Computed values

When AlMo$_2$Ti in F$\bar{4}$3m is calculated with DFT-PBEsol, the E$_{form}$ is -0.19 eV/atom.